Relaxed structures from a DFT study of interstitial O near the interface of HfO2/SiO2 on Si(110)

They can include metastable forms and reference structures, such as a clean host or a free molecule. Learned potentials proposed many of the starting structures, and made any amorphous part.

A periodic cell (H4Hf34O131Si122, charge +1, net moment 1 μB), relaxed in r2SCAN:
291
Lattice="10.8885 0 0 0 11.549 0 -0.6497 0.8591 35.8661" pbc="T T T"
Si 2.39 5.854 0.149
Si 8.011 6.001 0.25
Si 6.695 7.976 0.241
Si 2.538 9.869 0.233
Si 6.748 3.964 0.326
Si 1.169 7.916 0.305
Si 7.89 10.036 0.324
Si 2.573 2.139 0.445
Si 1.218 0.23 0.545
Si 6.483 0.38 0.512
Si 8.091 2.049 0.497
Si 1.089 3.946 0.515
Si 3.912 5.969 2.064
Si 5.293 7.911 2.167
Si 3.872 9.809 2.214
Si 5.346 4.074 2.257
Si 9.321 5.987 2.255
Si 10.715 7.918 2.272
Si 9.314 9.858 2.258
Si 5.168 0.211 2.393
Si 10.756 0.172 2.441
Si 9.422 2.103 2.403
Si 3.918 2.19 2.356
Si 10.684 4.058 2.428
Si 2.582 5.992 4.097
Si 6.6 7.905 4.148
Si 6.621 0.196 4.239
Si 7.972 2.123 4.246
Si 6.645 4.082 4.214
Si 7.996 6.002 4.195
Si 1.177 7.902 4.2
Si 2.557 9.801 4.19
Si 7.981 9.815 4.202
Si 1.232 0.197 4.298
Si 2.534 2.163 4.251
Si 1.194 4.099 4.291
Si 5.274 4.07 6.126
Si 3.898 5.992 6.081
Si 9.35 6.007 6.125
Si 5.268 7.901 6.09
Si 10.732 7.908 6.143
Si 3.916 9.831 6.128
Si 9.342 9.824 6.14
Si 5.268 0.208 6.155
Si 10.71 0.2 6.157
Si 3.914 2.149 6.15
Si 9.35 2.14 6.17
Si 10.708 4.072 6.204
Si 1.192 0.209 8.045
Si 6.635 4.076 8.047
Si 2.555 5.971 8.046
Si 7.985 6.002 8.031
Si 6.593 7.911 8.027
Si 6.619 0.219 8.081
Si 2.557 2.137 8.071
Si 7.992 2.141 8.104
Si 1.185 4.064 8.13
Si 1.212 7.923 8.062
Si 2.57 9.84 8.074
Si 7.97 9.822 8.071
Si 9.392 6.023 9.909
Si 5.204 7.886 9.934
Si 10.674 11.742 9.903
Si 3.912 2.174 10.001
Si 9.381 2.151 10.028
Si 5.315 4.057 9.989
Si 3.884 5.939 10.006
Si -0.151 7.934 9.976
Si 9.319 9.825 10.01
Si 3.895 9.856 10.046
Si 5.279 11.77 10.014
Si -0.177 4.087 10.069
Si 1.169 11.812 11.738
Si 2.402 2.234 11.812
Si 6.833 4.038 11.809
Si 8.067 6.008 11.803
Si 6.613 7.852 11.78
Si 1.232 7.9 11.88
Si 7.952 9.754 11.949
Si 6.678 11.783 11.913
Si 8.115 2.083 12.014
Si 2.523 5.954 11.964
Si 2.509 9.877 11.988
Si 1.003 4.107 12.128
Si 5.355 4.123 13.539
Si 3.817 2.369 13.608
Si 0.048 0.549 13.726
Si 5.149 0.465 13.65
Si 5.298 8.001 13.696
Si 4.002 6.016 13.8
Si 9.259 6.032 13.804
Si -0.029 7.724 13.812
Si 4.065 9.967 13.776
Si 9.314 9.418 13.885
O 9.951 10.877 14.127
Si 9.222 2.068 14.152
Si 10.439 4.089 14.175
O 1.372 0.536 14.72
H 5.789 0.763 14.939
H 8.272 6.232 14.898
O 6.193 8.296 15.028
O 3.276 2.802 15.132
O 5.611 4.006 15.204
O 0.889 7.738 15.204
O 3.452 5.482 15.285
O 8.651 8.969 15.305
O 8.285 1.512 15.409
O 3.818 9.767 15.393
O 0.288 4.306 15.653
Si 4.083 4.056 15.86
Si 7.187 9.152 15.971
O 6.947 10.764 15.993
O 0.561 10.147 16.232
Si 1.308 11.577 16.253
Si 7.664 0.557 16.606
Si 0.977 8.623 16.557
Si 3.453 9.936 16.947
O 2.721 11.386 17.003
O 0.464 1.092 17.067
Si -0.098 4.543 17.202
O 2.455 8.674 17.221
O 4.035 3.942 17.44
O 9.43 5.419 17.351
O 7.056 8.509 17.416
O 6.557 1.359 17.509
O 8.813 11.599 17.628
O -0.049 8.111 17.667
O 10.445 3.189 18.003
O 1.096 5.29 17.999
O 4.553 9.944 18.128
Si 0.472 1.939 18.421
O 7.068 5.898 18.645
Si 8.659 5.778 18.709
O 1.938 2.315 19.01
Si 6.52 1.786 19.092
O 9.005 7.354 19.153
Si 10.499 8.04 19.228
O 7.31 3.159 19.31
Hf 6.856 7.935 19.258
Hf 3.659 3.716 19.367
Hf 9.127 11.145 19.514
Si 1.278 5.579 19.611
O -0.131 1.055 19.674
O 5.01 2.049 19.729
O 4.774 7.904 19.685
Si 4.247 9.486 19.68
O 2.862 5.596 19.859
O 7.745 9.624 19.914
O 7.269 0.61 19.972
O 0.62 7.028 19.969
O 10.399 9.47 19.979
O 9.011 4.992 20.082
O 2.75 9.812 20.139
O 0.592 4.402 20.471
O 5.037 4.766 20.506
Hf 7.015 4.536 20.716
O 5.263 10.11 20.767
O 6.708 6.702 21.029
Hf 1.623 1.461 21.082
O 3.006 2.958 21.143
Hf 4.488 6.628 21.429
Hf 6.935 10.768 21.641
O 9.046 11.297 21.552
O 3.192 12.031 21.797
Hf 10.11 4.666 21.927
Hf 4.604 2.106 21.988
O 6.412 3.047 22.048
O 3.094 7.962 22.027
O 0.736 11.202 21.995
O 9.551 7.435 22.083
Hf 10.003 9.427 22.24
Hf 2.496 9.996 22.153
O 8.088 5.017 22.529
O 7.812 9.201 22.619
O 5.666 12.012 22.633
O 9.462 2.876 22.684
O 1.029 2.169 22.828
O 3.406 5.568 22.806
Hf 7.747 7.112 22.829
O 0.53 5.548 23.003
O 0.952 8.778 22.954
O 5.616 7.399 23.107
Hf 10.149 0.881 23.233
Hf 1.791 6.979 23.468
O 3.773 2.888 23.727
Hf 7.594 2.915 23.749
O 3.793 10.02 23.764
O 8.239 0.975 23.884
O 9.808 10.491 23.899
O 5.998 4.684 24.443
Hf 4.03 4.831 24.542
Hf 4.892 8.493 24.624
O 6.299 10.13 24.622
Hf 4.978 11.682 24.582
Hf 1.916 2.297 24.745
O 6.062 1.879 24.797
O 8.356 6.723 24.761
O 3.346 7.12 24.843
O 0.195 1.153 25.012
O 3.136 0.77 25.259
O 2.092 4.278 25.273
O 0.697 6.814 25.371
Hf 8.288 10.54 25.408
O 7.975 3.518 25.649
Hf 7.166 5.444 26.021
O 5.88 7.083 26.001
O 9.727 9.221 26.009
Hf 9.809 7.342 26.133
O 8.877 12.036 26.485
O 4.524 9.238 26.603
O 5.278 11.807 26.64
Hf 6.464 2.339 26.742
O 3.906 5.413 26.653
Hf 1.761 5.678 26.809
O 1.606 2.051 26.886
Hf -0.101 12.071 27.05
O 7.381 9.827 27.07
O 4.412 2.565 27.179
O 8.587 6.143 27.343
Hf 3.262 0.796 27.411
O 6.246 4.271 27.406
O 1.747 10.84 27.375
Hf 4.473 7.339 27.462
O 0.149 4.67 27.569
O 2.459 7.548 27.612
Hf 5.742 10.206 27.924
O -0.114 7.416 27.998
Hf 1.132 9.044 28.263
Hf 4.407 4.177 28.414
O 6.809 1.643 28.531
O -0.422 1.753 28.493
O 2.467 4.559 28.479
O -0.498 10.453 28.466
Hf 1.045 3.045 28.696
O 5.364 8.502 28.946
Hf 9.781 5.673 28.982
O 4.915 6.055 29.03
O 4.302 11.435 29.019
O 2.642 1.836 29.263
O 8.259 4.625 29.736
O 8.033 11.29 29.655
Si 9.499 10.627 29.817
Si 7.309 1.157 29.974
O 0.2 4.332 30.137
O 1.742 8.984 30.079
O 4.696 3.289 30.306
O 9.19 9.151 30.294
Hf 4.11 1.138 30.587
O 8.347 2.189 30.634
Hf 5.361 7.213 30.635
O 9.761 6.732 30.663
O 6.034 0.91 30.931
O -0.481 11.453 30.867
Si 8.175 3.74 31.076
O 7.229 7.512 31.054
Si 8.788 7.891 31.193
O 3.996 8.396 31.381
Si 2.402 8.484 31.486
O 0.429 2.295 31.64
Si 0.054 3.881 31.703
Si 5.195 4.042 31.703
O 4.823 5.587 31.713
O 6.791 3.895 31.892
O 1.799 7.03 31.882
Si -0.229 0.877 32.113
O 9.395 4.072 32.121
O 3.277 11.77 32.116
O 1.103 4.647 32.669
O 9.008 8.357 32.734
O 1.995 9.489 32.68
O 4.418 3.091 32.799
O 9.272 1.101 32.915
Si 2.269 11.016 33.126
O 0.839 11.761 33.116
Si 1.292 6.192 33.153
O -0.168 6.637 33.666
Si 9.584 7.692 34.061
Si 4.339 3.055 34.421
Si 8.948 1.154 34.482
O 2.28 6.408 34.452
O 2.749 10.948 34.694
O 8.122 2.494 34.9
O 2.794 3.069 34.906
O 5.097 4.406 34.938
O 8.42 6.896 34.861
H 5.134 8.808 34.924
O 8.168 11.334 34.892
O 5.014 1.689 34.998
O 10.241 8.846 34.996
O -0.531 1.271 35.23
H -0.517 4.62 35.253

A periodic cell (H4Hf34O131Si122, charge -2), relaxed in r2SCAN:
291
Lattice="10.8885 0 0 0 11.549 0 -0.6497 0.8591 35.8661" pbc="T T T"
Si 2.387 5.851 0.149
Si 2.536 9.869 0.222
Si 6.745 3.965 0.333
Si 8.01 6.001 0.254
Si 1.168 7.912 0.298
Si 6.695 7.975 0.252
Si 7.887 10.039 0.334
Si 2.575 2.138 0.448
Si 1.218 0.228 0.544
Si 6.479 0.381 0.512
Si 8.087 2.051 0.504
Si 1.09 3.941 0.52
Si 3.905 5.965 2.069
Si 5.286 7.91 2.175
Si 3.866 9.805 2.207
Si 5.339 4.072 2.26
Si 9.32 5.982 2.255
Si 10.712 7.918 2.268
Si 9.312 9.854 2.263
Si 5.163 0.209 2.39
Si 10.752 0.172 2.44
Si 9.419 2.1 2.406
Si 3.912 2.184 2.362
Si 10.68 4.057 2.432
Si 2.572 5.99 4.108
Si 6.619 0.189 4.237
Si 7.968 2.122 4.25
Si 6.64 4.075 4.218
Si 7.991 5.999 4.196
Si 1.168 7.896 4.201
Si 6.595 7.896 4.158
Si 2.549 9.799 4.187
Si 7.976 9.811 4.207
Si 1.224 0.189 4.303
Si 2.524 2.162 4.259
Si 1.185 4.093 4.3
Si 5.26 0.204 6.148
Si 5.265 4.067 6.129
Si 3.89 5.984 6.094
Si 9.335 5.993 6.133
Si 5.261 7.896 6.1
Si 10.719 7.899 6.146
Si 3.912 9.818 6.12
Si 9.334 9.816 6.146
Si 10.701 0.198 6.166
Si 3.909 2.141 6.154
Si 9.343 2.134 6.177
Si 10.702 4.073 6.218
Si 1.197 0.199 8.047
Si 7.964 5.989 8.041
Si 6.583 7.896 8.042
Si 6.604 0.211 8.075
Si 2.549 2.135 8.076
Si 7.977 2.137 8.109
Si 1.182 4.055 8.146
Si 6.61 4.057 8.06
Si 2.555 5.97 8.072
Si 1.203 7.91 8.062
Si 2.561 9.83 8.06
Si 7.952 9.817 8.073
Si 9.391 6.001 9.904
Si 10.677 11.738 9.9
Si 3.858 2.142 10.034
Si 9.374 2.126 10.024
Si 5.279 4.031 10.005
Si 3.887 5.938 10.044
Si -0.167 7.926 9.969
Si 5.22 7.894 9.971
Si 3.878 9.834 10.03
Si 9.324 9.828 9.99
Si 5.24 11.761 9.994
Si 10.703 4.075 10.085
Si 6.837 4.022 11.793
Si 8.059 6.003 11.791
Si 6.681 7.888 11.798
Si 1.073 11.744 11.812
Si 2.331 2.174 11.866
Si 1.201 7.872 11.884
Si 6.635 11.772 11.878
Si 8.089 2.055 12
Si 2.509 5.947 12.001
Si 8.01 9.832 11.96
Si 2.473 9.852 11.952
Si 0.99 4.075 12.156
Si 5.352 4.112 13.509
Si 5.098 0.426 13.623
Si 3.815 2.353 13.6
Si 5.357 8.027 13.7
Si 4.029 9.916 13.73
Si 4.053 6.023 13.806
Si 9.236 5.995 13.801
Si -0.132 7.788 13.791
Si -0.118 11.707 13.815
Si 9.459 9.708 13.875
Si 9.201 1.886 14.145
Si 10.387 3.993 14.194
O 1.19 11.843 14.773
H 5.803 0.669 14.881
H 8.223 6.225 14.871
O 6.288 8.355 15.008
O 3.296 2.819 15.112
O 5.639 3.977 15.168
O 0.766 7.779 15.185
O 3.513 5.495 15.298
O 8.692 9.309 15.282
O 3.717 9.62 15.312
O 8.176 1.49 15.391
O 0.163 4.282 15.675
Si 4.12 4.048 15.848
Si 7.229 9.245 15.982
O 6.815 10.81 16.118
O 0.359 10.184 16.244
Si 0.821 8.683 16.533
Si 1.132 11.676 16.486
Si 7.589 0.599 16.655
O 0.95 1.739 16.718
Si 3.339 9.888 16.851
O 2.68 11.336 16.917
O 2.302 8.679 17.192
Si -0.173 4.404 17.254
O 4.101 3.928 17.43
O 9.408 5.376 17.422
O 7.172 8.528 17.406
O 6.505 1.451 17.527
O 8.778 11.698 17.628
O -0.149 8.08 17.655
O 1.064 5.156 18.005
O 4.506 9.808 17.968
O 10.372 3.074 18.084
O 0.438 11.652 18.225
Si 0.554 1.824 18.351
Si 8.642 5.827 18.747
O 7.06 5.997 18.709
Si 6.562 1.867 19.103
O 1.997 2.318 19.068
O 9.015 7.388 19.233
Si 10.532 8.036 19.236
O 7.255 3.293 19.27
Hf 3.654 3.69 19.337
Hf 6.943 8.144 19.299
Hf 9.57 11.297 19.398
Si 4.313 9.383 19.531
Si 1.269 5.515 19.587
O 4.71 7.782 19.59
O 5.041 2.055 19.769
O 2.857 5.552 19.82
O 8.067 9.753 19.802
O 0.637 6.975 19.928
O 7.386 0.759 19.966
O -0.184 1.46 20.005
O -0.286 9.442 20.029
O 9.015 5.038 20.123
O 2.952 9.891 20.175
O 5.647 9.859 20.353
O 0.612 4.389 20.533
O 5.033 4.795 20.525
Hf 7.007 4.619 20.711
O 6.71 6.8 21.034
Hf 1.626 1.577 21.078
O 3.071 3.008 21.186
Hf 4.49 6.644 21.356
Hf 7.118 10.836 21.403
O 9.178 11.32 21.493
O 3.214 12.065 21.842
Hf 4.649 2.071 21.941
Hf 10.112 4.702 21.935
O 6.442 3.058 22.032
O 3.09 7.972 22.006
O 0.792 11.235 22.002
O 9.579 7.438 22.091
Hf 2.508 10.041 22.129
Hf 10.032 9.433 22.185
O 7.835 9.242 22.529
O 5.722 11.906 22.511
O 8.073 5.061 22.553
O 9.478 2.922 22.729
O 3.399 5.592 22.796
Hf 7.755 7.17 22.806
O 1.037 2.225 22.866
O 0.527 5.591 23.025
O 0.968 8.804 22.957
O 5.611 7.386 23.118
Hf 10.171 0.898 23.16
Hf 1.812 7.008 23.438
O 3.794 2.884 23.732
Hf 7.619 2.931 23.705
O 3.826 10.012 23.727
O 8.265 0.98 23.848
O 9.812 10.5 23.861
O 5.997 4.688 24.438
Hf 4.026 4.803 24.486
Hf 5.034 11.649 24.489
Hf 4.893 8.479 24.598
O 6.319 10.1 24.64
O 6.073 1.864 24.729
Hf 1.948 2.271 24.714
O 8.34 6.801 24.771
O 3.321 7.153 24.865
O 0.227 1.102 24.987
O 3.188 0.735 25.23
O 2.092 4.26 25.258
Hf 8.323 10.551 25.344
O 0.675 6.818 25.395
O 7.972 3.516 25.633
Hf 7.169 5.451 25.982
O 5.877 7.079 26.003
O 9.819 9.287 26.015
Hf 9.803 7.394 26.127
O 8.87 12.035 26.462
O 3.905 5.404 26.63
O 4.517 9.236 26.598
O 5.333 11.8 26.595
Hf 6.468 2.331 26.68
Hf 1.766 5.66 26.76
O 1.631 2.019 26.861
O 7.429 9.773 27.026
Hf -0.093 12.041 26.996
O 4.416 2.544 27.153
Hf 3.293 0.76 27.349
O 8.596 6.139 27.324
O 6.241 4.271 27.367
Hf 4.46 7.333 27.435
O 1.754 10.818 27.351
O 0.154 4.665 27.553
O 2.443 7.53 27.615
Hf 5.788 10.184 27.86
O -0.151 7.439 28.016
Hf 1.128 9.036 28.24
O -0.413 1.735 28.444
Hf 4.415 4.167 28.368
O 2.472 4.533 28.448
O 6.824 1.698 28.499
O -0.49 10.446 28.468
Hf 1.057 3.019 28.652
Hf 9.79 5.673 28.944
O 5.389 8.492 28.922
O 4.905 6.047 29.009
O 4.334 11.419 28.976
O 2.639 1.802 29.243
O 8.025 11.304 29.594
O 8.263 4.629 29.715
Si 9.481 10.626 29.792
Si 7.311 1.175 29.929
O 0.204 4.306 30.113
O 1.731 8.98 30.069
O 4.681 3.278 30.284
O 9.132 9.162 30.287
Hf 4.109 1.115 30.536
O 8.357 2.186 30.614
O 9.763 6.734 30.642
Hf 5.362 7.207 30.599
O 6.041 0.919 30.892
O -0.519 11.448 30.864
Si 8.176 3.74 31.048
O 7.225 7.483 31.061
Si 8.782 7.88 31.178
O 3.991 8.38 31.356
Si 2.397 8.476 31.467
O 0.418 2.284 31.647
Si 0.052 3.873 31.678
Si 5.188 4.033 31.675
O 4.822 5.58 31.686
O 6.787 3.886 31.858
O 1.791 7.026 31.877
Si -0.248 0.869 32.106
O 9.392 4.072 32.098
O 3.272 11.764 32.087
O 1.097 4.641 32.649
O 9.012 8.348 32.719
O 2.006 9.48 32.668
O 4.421 3.101 32.795
O 9.259 1.096 32.917
Si 1.283 6.183 33.144
Si 2.268 11.012 33.105
O 0.829 11.74 33.093
O -0.179 6.622 33.654
Si 9.579 7.685 34.052
Si 4.343 3.061 34.417
O 2.268 6.399 34.445
Si 8.948 1.155 34.488
O 2.742 10.953 34.675
O 8.121 2.493 34.904
O 2.799 3.069 34.905
O 5.098 4.412 34.935
O 8.411 6.898 34.852
H 5.14 8.811 34.929
O 8.174 11.332 34.901
O 5.022 1.694 34.987
O 10.245 8.838 34.979
O -0.522 1.278 35.217
H -0.51 4.62 35.253

A periodic cell (H4Hf34O131Si122, charge -2), relaxed in r2SCAN:
291
Lattice="10.8885 0 0 0 11.549 0 -0.6497 0.8591 35.8661" pbc="T T T"
Si 2.371 5.872 0.15
Si 7.991 6.023 0.235
Si 6.678 7.999 0.232
Si 2.518 9.887 0.217
Si 6.727 3.985 0.314
Si 1.151 7.932 0.293
Si 7.873 10.059 0.33
Si 2.557 2.159 0.439
Si 1.202 0.25 0.538
Si 6.467 0.399 0.507
Si 8.071 2.072 0.487
Si 1.071 3.962 0.511
Si 3.888 5.993 2.059
Si 5.319 4.1 2.242
Si 9.293 6.008 2.241
Si 5.267 7.939 2.152
Si 3.849 9.833 2.184
Si 10.684 7.943 2.254
Si 9.29 9.883 2.259
Si 5.144 0.238 2.378
Si 10.729 0.203 2.432
Si 9.394 2.13 2.392
Si 3.893 2.212 2.351
Si 10.656 4.085 2.417
Si 2.549 6.025 4.093
Si 6.57 7.93 4.136
Si 2.521 9.833 4.146
Si 6.592 0.226 4.227
Si 2.501 2.195 4.247
Si 7.94 2.158 4.235
Si 6.61 4.109 4.204
Si 7.962 6.031 4.183
Si 1.142 7.928 4.184
Si 7.948 9.847 4.201
Si 1.198 0.224 4.298
Si 1.164 4.127 4.281
Si 5.229 0.245 6.133
Si 5.233 4.106 6.116
Si 3.861 6.025 6.082
Si 9.309 6.029 6.118
Si 5.229 7.941 6.07
Si 10.687 7.937 6.125
Si 3.877 9.862 6.066
Si 9.308 9.858 6.139
Si 10.67 0.243 6.165
Si 3.874 2.18 6.15
Si 9.316 2.179 6.159
Si 10.677 4.113 6.193
Si 6.583 4.103 8.045
Si 7.938 6.037 8.027
Si 6.566 7.943 7.999
Si 1.16 7.96 8.041
Si 2.514 9.88 7.979
Si 1.147 0.247 8.062
Si 6.588 0.26 8.051
Si 2.507 2.18 8.075
Si 7.955 2.184 8.092
Si 1.139 4.106 8.131
Si 2.51 6.022 8.052
Si 7.933 9.864 8.07
Si 9.328 6.085 9.921
Si 5.184 7.955 9.896
Si 3.845 9.887 9.897
Si 5.218 0.243 9.955
Si 10.651 0.24 9.957
Si 3.836 2.178 10.023
Si 9.331 2.176 10.027
Si 5.226 4.094 9.974
Si 3.851 6 10.013
Si 10.702 7.985 9.972
Si 9.29 9.876 10.007
Si 10.634 4.142 10.057
Si 2.294 2.212 11.848
Si 6.761 4.124 11.77
Si 7.973 6.116 11.814
Si 1.262 7.993 11.832
Si 6.537 7.989 11.795
Si 2.623 9.924 11.882
Si 1.09 11.744 11.86
Si 6.578 11.791 11.87
Si 7.955 2.136 11.952
Si 2.485 6.013 11.978
Si 7.987 9.861 11.997
Si 0.975 4.13 12.078
Si 5.296 4.179 13.505
Si 5.081 0.484 13.641
Si 3.789 2.403 13.571
Si 5.206 8.13 13.727
Si 10.586 0.329 13.79
Si 3.993 6.072 13.823
Si 9.27 6.102 13.769
Si -0.016 7.84 13.769
Si 9.5 9.729 13.932
Si 3.905 10.06 14.035
Si 9.051 2.037 14.073
Si 10.393 4.068 14.073
O 2.307 10.317 14.519
H 5.868 0.94 14.8
O 6.445 8.323 14.798
H 8.346 6.305 14.922
O 0.709 0.763 15.076
O 3.253 2.821 15.113
O 0.935 7.636 15.137
O 5.597 4.006 15.168
O 3.457 5.505 15.319
O 8.763 9.271 15.338
O 8.193 1.621 15.444
O 0.299 4.272 15.528
O 4.482 9.88 15.677
Si 1.529 11.098 15.721
Si 4.08 4.057 15.837
Si 7.219 9.258 15.865
O 6.913 10.853 15.949
O 0.46 9.979 16.204
Si 1.089 8.518 16.488
Si 7.582 0.623 16.612
O 2.664 11.367 16.85
Si 3.601 10.021 16.988
Si -0.005 4.246 17.106
O 2.602 8.71 17.058
O 7.031 8.532 17.288
O 4.06 3.905 17.428
O 9.474 5.017 17.405
O 6.473 1.406 17.535
O -0.117 2.71 17.594
O 0.204 7.899 17.666
O 8.69 11.657 17.657
O 1.11 5.021 17.998
O 4.533 10.111 18.302
O 0.318 11.66 18.287
Si 0.542 1.659 18.621
O 7.135 5.804 18.613
Si 8.724 5.644 18.667
O 9.072 7.26 18.96
Si 6.575 1.762 19.122
O 2.045 2.126 19.073
Hf 6.919 7.897 19.111
Si -0.314 7.921 19.171
O 7.37 3.136 19.334
Hf 3.711 3.654 19.347
Hf 9.506 11.254 19.391
Si 1.288 5.421 19.582
O 4.833 7.905 19.658
O 5.071 2.031 19.795
O 2.872 5.51 19.815
Si 4.259 9.471 19.763
O 10.432 9.344 19.932
O 7.718 9.532 19.875
O 7.335 0.602 19.981
O 0.59 6.842 19.97
O -0.255 1.543 20.107
O 9.072 4.971 20.106
O 2.734 9.727 20.188
O 0.648 4.245 20.485
O 5.085 4.77 20.46
Hf 7.06 4.532 20.708
O 5.201 10.061 20.928
O 6.762 6.69 20.991
Hf 1.674 1.543 21.16
O 3.094 2.98 21.188
Hf 4.562 6.617 21.397
Hf 7.028 10.716 21.476
O 9.159 11.213 21.466
Hf 10.161 4.592 21.918
O 3.241 12.039 21.893
Hf 4.681 2.056 21.987
O 9.598 7.408 22.032
O 3.169 7.934 22.049
O 0.811 11.217 21.992
O 6.455 3.059 22.066
Hf 10.038 9.389 22.173
Hf 2.547 10.005 22.16
O 8.144 5.001 22.527
O 7.881 9.194 22.619
O 5.777 11.976 22.621
O 9.488 2.843 22.737
O 3.465 5.542 22.78
Hf 7.802 7.108 22.773
O 1.053 2.225 22.901
O 1.001 8.758 22.924
O 0.573 5.537 22.962
O 5.671 7.355 23.096
Hf 10.194 0.84 23.18
Hf 1.844 6.962 23.424
Hf 7.64 2.867 23.74
O 3.818 2.863 23.753
O 3.837 9.986 23.794
O 8.296 0.912 23.884
O 9.871 10.457 23.861
O 6.028 4.663 24.439
Hf 4.06 4.794 24.509
Hf 5.045 11.628 24.533
Hf 4.934 8.454 24.594
O 6.34 10.077 24.639
O 8.385 6.735 24.741
O 6.106 1.848 24.785
Hf 1.97 2.26 24.754
O 3.371 7.095 24.839
O 0.249 1.08 24.996
O 3.201 0.726 25.259
O 2.12 4.253 25.269
Hf 8.347 10.52 25.334
O 0.717 6.785 25.356
O 8.008 3.492 25.643
Hf 7.201 5.428 25.979
O 5.911 7.054 25.997
O 9.819 9.231 26.001
Hf 9.838 7.345 26.102
O 8.902 11.995 26.47
O 3.928 5.392 26.644
O 4.562 9.21 26.594
O 5.344 11.783 26.626
Hf 6.489 2.324 26.717
Hf 1.788 5.653 26.778
O 1.645 2.011 26.878
O 7.445 9.767 27.023
Hf -0.074 12.029 27.014
O 4.434 2.534 27.169
O 8.622 6.125 27.315
Hf 3.311 0.749 27.382
O 6.264 4.265 27.373
Hf 4.499 7.318 27.441
O 1.776 10.804 27.363
O 0.176 4.641 27.551
O 2.482 7.527 27.602
Hf 5.816 10.17 27.878
O -0.094 7.391 27.982
Hf 1.149 9.018 28.237
Hf 4.433 4.158 28.383
O -0.4 1.725 28.456
O 6.821 1.685 28.532
O 2.49 4.523 28.46
O -0.477 10.427 28.462
Hf 1.071 3.008 28.673
Hf 9.807 5.652 28.945
O 5.412 8.477 28.93
O 4.927 6.035 29.019
O 4.351 11.403 28.999
O 2.655 1.788 29.254
O 8.025 11.287 29.59
O 8.28 4.608 29.707
Si 9.485 10.608 29.783
Si 7.318 1.155 29.955
O 0.218 4.303 30.117
O 1.74 8.96 30.063
O 4.698 3.266 30.287
O 9.128 9.138 30.253
Hf 4.125 1.105 30.559
O 8.368 2.172 30.622
O 9.776 6.727 30.624
Hf 5.369 7.194 30.615
O 6.055 0.898 30.924
O -0.526 11.434 30.859
Si 8.184 3.728 31.049
O 7.237 7.455 31.06
Si 8.79 7.868 31.167
O 3.996 8.373 31.357
Si 2.401 8.463 31.47
O 0.415 2.275 31.632
Si 0.058 3.866 31.684
Si 5.193 4.022 31.682
O 4.823 5.568 31.691
O 6.793 3.88 31.854
O 1.796 7.013 31.872
Si -0.257 0.861 32.1
O 9.398 4.069 32.096
O 3.268 11.753 32.087
O 1.099 4.636 32.654
O 9.025 8.358 32.696
O 2.002 9.473 32.66
O 4.415 3.088 32.786
O 9.252 1.095 32.908
Si 1.277 6.183 33.147
Si 2.26 11.004 33.105
O 0.821 11.731 33.081
O -0.192 6.623 33.634
Si 9.576 7.695 34.04
Si 4.326 3.067 34.413
O 2.256 6.415 34.444
Si 8.938 1.169 34.481
O 2.731 10.956 34.669
O 8.395 6.92 34.831
O 8.107 2.509 34.886
O 2.78 3.082 34.891
O 5.083 4.423 34.912
H 5.133 8.843 34.9
O 8.164 11.348 34.896
O 5.004 1.701 34.979
O 10.244 8.851 34.956
O -0.528 1.3 35.198
H -0.523 4.645 35.238
